Simulation summary

* 4-layer stack of WSi2N4 in AbBcBbA BcCaCcB CaAbAaC BcCaCcB stacking, registry given bottom first, anions in caps: optB86b-vdW (remark: not checked against measurements) lattice constant (fixed at the lone layer's) 2.908 Å, electrostatic potential step (vacuum above minus below) 141.2 mV, out-of-plane 2D polarization (positive upward) 1.25 pC/m
* rutile titania in P4_2/mnm, ruthenium atom occupying a titanium lattice site (Ru_Ti), charge +1, spin 3/2, about D2h symmetry, nucleus: O with 3 Ti at 1.95 to 1.96 Å, 4.09 Å from the atom with the most spin, mean of 8 alike: r2SCAN on HSE06 geometries (remark: in a test radical the isotropic part was over 25% off the all-electron value) isotropic ¹⁷O hyperfine coupling a -0.23 MHz, axial ¹⁷O hyperfine coupling b (A∥ = a + 2b) -0.27 MHz
* Ni(CH2CHCH2)Cp adsorbed on Si-terminated NiSi2(111) precovered with 2.6 N(CH3)2 per nm², 1.15 nm² cell: RPBE//rev-vdW-DF2 (remark: the same calculation in rev-vdW-DF2 missed its lab check on clean surfaces) formation energy (against Ni(CH2CHCH2)Cp(g)) 0.79 eV, change in adsorption energy from the clean surface (positive if weaker) 1.24 eV
* Pd in place of one Ir atom 3.5 Å below the Si-terminated IrSi(011) surface, axes b < a < c: r2SCAN+rVV10 on rescaled rev-vdW-DF2 geometries (remark: the same calculation in rev-vdW-DF2 missed its lab check on pure metals) substitution energy (Pd taken from solid Pd, Ir returned to solid Ir) -0.04 eV
* pristine Mo(110) slab, band of the bend of CH bonded to two C and two Mo (the 3rd highest in wavenumber of 3 such; one mode per cell) at the reacting site after the step aniline → NHPh* + H* (aniline dissociates at a bond to H), supercell cross-section 1.1 nm²: DFT (PBEsol) (remark: such values missed their lab check in r2SCAN+rVV10; the product may have lower forms) harmonic wavenumber 799 cm-1
* oxygen-vacancy–sulfur complex near the interface of an amorphous SiO2 film on amorphous InGaZnO4, d_int = 3.3 Å (in a-InGaZnO4, from interface #1): TASK (remark: one site in one model; a metastable level in HSE06; the glass itself may hold the carrier; the passivant doesn't stay bonded at the defect; includes a wider rearrangement of the stack; an unsure charge correction; the same calculation in HSE06 missed its lab check) transition level above valence band of amorphous InGaZnO4 (+6/+5) 2.39 eV
* layered hexagonal phase of GaN containing strontium at 4.17% and silicon at 4.17% of the cation sites, constrained to stay flat, no applied stress, one SQS realization with cell contents Ga44Sr2Si2N48: r2SCAN+rVV10 mean Bader charge of Ga 1.69 e, mean Bader charge of Sr 1.41 e, mean Bader charge of Si 3.11 e, mean Bader charge of N -1.74 e
* N_O in a-InGaZnO4, mean over 3 sites with 1 In + 2 Ga + 1 Zn around the replaced O: hybrid DFT (HSE06) (remark: a learned potential made the glass; not checked against measurements, and a related check on crystals missed; a single hole may be bound too weakly) transition level below conduction band (+1/0) 0.65 eV
* diamond cubic silicon in Fd-3m, sulfur–nickel complex (S_Si–Ni_i), charge 0, Cs symmetry, atom: the defect's S, with 1 Ni and 3 Si as neighbours: RPBE at r2SCAN's lattice single-atom (Einstein) wavenumber (stiffest axis, with all other atoms held, 64-site cell, one k-point) 329 cm-1
* a free-standing (-111) film of 6 cation layers cut from monoclinic (P21/c) HfO2, bare, doped with 1 Mg for Hf and 1 O vacancy per 44 Å² cell, dopants in the second cation layer: r2SCAN+rVV10 (remark: not checked against measurements; includes a move of the O vacancy to the surface; the k-mesh can miss a band edge) ionisation energy (face near the dopants) 6.09 eV, electron affinity (face near the dopants) 2.05 eV, electron affinity (far face) 2.81 eV
* SiH3(NMe2) adsorbed on bare β-Si3N4(10-10), coverage 0.76 per nm², reacted: split into SiC2H8N (on N) and H (on Si), 1 Si-H bond opened: r2SCAN+rVV10 (remark: not checked against measurements; other products may be lower) reactive adsorption energy from the gas (negative if exothermic) -4.37 eV
* a-InGaZnO (In:Ga:Zn = 2:1:1), metal atom (of those within 4 Å) whose 1s level changes most at an O vacancy (charge +2): LAK on r2SCAN geometries (remark: such values missed their lab check; a learned potential made the glass; some sites aren't minima in HSE06; most sites include a lasting rearrangement of the glass) size of the quadrupole coupling C_Q of ⁶⁷Zn (mean over 12 sites where that is Zn) 33.4 MHz, size of the quadrupole coupling C_Q of ⁶⁷Zn (lowest of 12 sites where that is Zn) 17.9 MHz, size of the quadrupole coupling C_Q of ⁶⁷Zn (highest of 12 sites where that is Zn) 61.5 MHz, scatter (1σ) of the size of the quadrupole coupling C_Q of ⁶⁷Zn (over 12 sites where that is Zn) 14.2 MHz, size of the quadrupole coupling C_Q of ⁶⁷Zn (mean over the 3 sites where it's bonded to 3 O) 54.4 MHz, size of the quadrupole coupling C_Q of ⁶⁷Zn (mean over the 8 sites where it's bonded to 4 O) 27.2 MHz
* reaction Ni(EtCp)2(g) + Al(CH3)3(g) + 1/2 H2(g) → NiAl(s) + 2 cyclo[C(CHCH3)CHCHCHCH](g) + 3 CH4(g): ωB97M-V with measured sublimation enthalpies and rev-vdW-DF2's formation energy of the solid (remark: this method missed its lab check) reaction enthalpy at 298 K -1.40 eV
* cubic yttrium(III) oxide in Ia-3, nitrogen–silicon complex (N_O–Si_Y), charge -1, spin 1/2, on the Y site with 6 O at a mean 2.28 Å, about C1 symmetry, nucleus: Y with 6 O at 2.22 to 2.78 Å, 3.89 Å from the atom with the most spin: PBEsol on HSE06 geometries (remark: hardly checked against measurements for such a metal; this charge is never the stable one; the orbital term is left out, and may be large; the isotropic part lacks core polarization) isotropic ⁸⁹Y hyperfine coupling a -66.3 MHz, axial ⁸⁹Y hyperfine coupling b (A∥ = a + 2b) -4.64 MHz
* amorphous In-Ga-Zn oxide (In:Ga:Zn = 2:3:1), O atom (bonded to 1 In and 2 Ga; 3.39 Å from the defect) at an O vacancy holding one H (charge -1; as H on metal; the missing O was bonded to 1 In and 2 Ga; nearest metals Ga at 1.7 Å, In at 1.8 Å, Ga at 2.1 Å, Ga at 3.0 Å and Ga at 3.5 Å): LAK on r2SCAN geometries (remark: such values missed their lab check; a learned potential made the glass; the structure isn't a minimum in HSE06; metals trap two of the electrons, and in HSE06 such forms are almost never as stable as charge +1; includes a lasting rearrangement of the glass) quadrupole coupling C_Q of ¹⁷O 4.68 MHz
* isolated Al adatom on an unsupported GaTe monolayer: r2SCAN+rVV10 (remark: the same atoms are lower as another defect; not checked against measurements) formation energy when neutral (from fcc Al) 2.65 eV